Simulation summary

When FeBeGe in I4mm, tetragonal is calculated with DFT (PBEsol), the modulus of rigidity (G) is 138 GPa and the Young's modulus is 334 GPa. When Ca$_{2}$C$_{3}$ (211) in I$\bar{4}$3d, cubic is calculated with r2SCAN meta-GGA, the γ$_{surf}$ is 0.8 J/m2. When delafossite CuRhO$_{2}$ in R$\bar{3}$m, rhombohedral is calculated with r2SCAN meta-GGA, the formation enthalpy is -0.8 eV atom⁻¹. We ran r2SCAN meta-GGA on Zr$_{3}$B$_{4}$N (10$\bar{1}$6) in P$\bar{6}$m2, hexagonal and found that its γ$_{surf}$ is 2.7 J/m2.